First-principles data

PdGeSe4 (P2/m) by HSE06+D3(BJ) (remark: doubtful) => calculated direct band gap 0.671 eV
As2Ru2SeTe (#2), at 2 GPa by PBEsol => calculated direct band gap 0.934 eV
Cd2SnPbP3Sb (P1) by r²SCAN (remark: doubtful: the gap is so narrow that the bands may be crossed or inverted) => calculated direct band gap 0.064 eV
yttrium disilicate (#12), on the lattice of La2Si2O7 by HISS+SOC => calculated direct band gap 6.833 eV
CdGeIn2P4 (#121), on the lattice of CdIn2GeAs4 by HSE06 => calculated direct band gap 0.809 eV
CH3I (#14) by HSEsol => calculated direct band gap 4.382 eV, hole effective mass (harmonic mean over directions) 1.692 m_0
Cd2InVAs4 (I-4), +1.5% biaxial strain in the (001) plane, other dimensions held by HSE03 (remark: doubtful: the k-points may have missed a band edge, or a crossing of bands) => calculated direct band gap 0.807 eV
Cs2HgRb2Sb2 (#166) by HSE06 => calculated direct band gap 1.423 eV, hole effective mass (harmonic mean over directions) 1.208 m_0